Computed values

[PET-OMat-S (machine-learned potential)] TiMo4In [F-43m]: bulk modulus = 177 GPa
[r²SCAN] Sc₅Hf₃N₈ [R-3m]: volume = 11.4 Å³/atom
[vdW-DF] Au3PSe4 [I-42m]: lowest optical phonon at the zone centre (negative if imaginary) = -28.72 cm⁻¹
[GGA-PBEsol] Ru₆Cd₅P [Immm], at 5 GPa: volume = 15.1 Å³/atom
[PET-MAD-S 1.6 (machine-learned potential)] Pd₂CoSn₄ [C2/m], (001) biaxial strain, ε = -3%: energy relative to the unstrained cell = 15.12 meV/atom, mean in-plane stress, positive in tension = -4.315 GPa
[LDA+U] FeGaO3 [P63/mmc], spins parallel: largest spin moment on one atom = 4.285 μB [experiment: FeGaO3 (Pc2_1n, Pna21): ordered moment 4.5 μB (for Fe, Fe2 site)]
[EAM (force field)] Ta₇Fe₆ [R-3m]: volume = 14.4 Å³/atom
[GGA-PBEsol] CaAsO₃ [R-3]: elastic constant C33 = 238.1 GPa, elastic constant C44 = 29.82 GPa, median energy of the optical transitions = 5.954 eV, Poisson's ratio (Hill average) = 0.363, longitudinal speed of sound in a polycrystal = 6.812 km/s, transverse speed of sound in a polycrystal = 3.162 km/s
[SevenNet-l3i5 (machine-learned potential)] MnZn2 [Pmn21]: bulk modulus = 93 GPa
[r²SCAN+D3(BJ)] HfTiTe4 [C2/m]: volume = 28.9 Å³/atom
[MACE-MPA-0 (machine-learned potential)] Fe₅Pt₄Pd [Pmmm]: volume = 14.1 Å³/atom
[HSE] IrCo₅Ni [Cmmm]: computed band gap = 0.00 eV
[HSE] μ-Nb₆Ni₇ (remark: doubtful: it includes the strain energy of another functional's geometry): formation energy = -0.10 eV/atom
[vdW-DF3-opt2] C18H10S2 [P21/c]: computed smallest direct gap = 2.189 eV
[PET-OMat-S (machine-learned potential)] Nb₄Mn₃Fe [Pmmm], (010) biaxial strain, ε = +1.6%: energy relative to the unstrained cell = 6.333 meV/atom, mean in-plane stress, positive in tension = 4.310 GPa
[WC] Cs₂LiMnCl₆ [Fm-3m]: density of states within about 0.2 eV of the Fermi level = 0.342 states/eV per atom, spin polarisation near the Fermi level = 100 %, largest spin moment on one atom = 3.697 μB